Computed values

VASP (PBE, initial state) gives a surface of HCC–Si–Si–OCH<sub>3</sub> dimers strained by −1% a O 1s shift of -0.08 eV and a Si 2p shift of the left atom of 0.20 eV.

Quantum ESPRESSO (PBE, equivalent core) predicts that HO–Si(CH2)(O)–O–Si–PH2 dimers at +0.5% strain has a O 1s shift of 0.38 eV and a Si 2p shift of the right atom of 1.23 eV.

VASP (PBE, half hole) predicts that the H<sub>3</sub>CO–Si(O)(O)–Si–OH surface dimer under +1% strain has a O 1s shift of 0.41 eV and a Si 2p shift of the left atom of 2.54 eV.

VASP (PBE, initial state) predicts that H–Si–S–Si–OH dimers has a O 1s shift of -0.11 eV and a Si 2p shift of the left atom of -0.03 eV.

Quantum ESPRESSO (PBE, equivalent core) predicts that H3C–Si–CH2–Si(NH)–OH dimers at −1% strain has a O 1s shift of 0.46 eV and a Si 2p shift of the left atom of 0.70 eV.

Quantum ESPRESSO (PBE, equivalent core) gives the +1.5%-strained HO–Si(NH)–O–Si–CCH dimer surface a O 1s shift of 0.34 eV and a Si 2p shift of the right atom of 1.47 eV.

VASP (PBE, half hole) gives the H<sub>2</sub>N–Si–O–Si(O)(O)–CH<sub>3</sub> surface dimer under +0.5% strain a O 1s shift of -0.36 eV and a Si 2p shift of the right atom of 3.41 eV.

Quantum ESPRESSO (PBE, equivalent core) gives the F-Si(O)-O-Si-H dimer structure a O 1s shift of -0.40 eV, a Si 2p shift of the left atom of 2.45 eV and a Si 2p shift of the right atom of 1.18 eV.

VASP (PBE, half hole) gives the H<sub>3</sub>CO–Si(O)(O)–Si(O)(O)–NH<sub>2</sub> dimer on a surface strained by +1.5% a O 1s shift of 0.90 eV and a Si 2p shift of the left atom of 3.20 eV.

VASP (PBE, half hole) gives the H<sub>3</sub>CO–Si–Si(O)–Cl surface dimer a O 1s shift of -0.67 eV.

VASP (PBE, initial state) gives the HO–Si–S–Si(O)–OH surface dimer a O 1s shift of 0.04 eV, a Si 2p shift of the left atom of 1.01 eV and a Si 2p shift of the right atom of 0.78 eV.

VASP (PBE, half hole) gives a surface with HO–Si(O)(O)–O–Si–Br dimers at a strain of +0.5% a O 1s shift of 0.88 eV and a Si 2p shift of the right atom of 1.60 eV.

Quantum ESPRESSO (PBE, equivalent core) gives the H<sub>3</sub>C–Si–CH<sub>2</sub>–Si(NH)–OCH<sub>3</sub> surface dimer under −1% strain a O 1s shift of 0.47 eV and a Si 2p shift of the left atom of 0.70 eV.

VASP (PBE, half hole) predicts that the H<sub>3</sub>CO–Si(O)(O)–Si(O)(O)–PH<sub>2</sub> dimer on a surface strained by +1.5% has a O 1s shift of 0.79 eV and a Si 2p shift of the left atom of 3.04 eV.

Quantum ESPRESSO (PBE, equivalent core) predicts that the H–Si–NH–Si–OH surface dimer under −1% strain has a O 1s shift of 0.35 eV and a Si 2p shift of the left atom of 0.95 eV.

Quantum ESPRESSO (PBE, equivalent core) predicts that the Si(NH)–O–Si dimer terminated by H<sub>2</sub>N on the left and H on the right has a O 1s shift of -0.41 eV, a Si 2p shift of the left atom of 1.80 eV and a Si 2p shift of the right atom of 1.30 eV.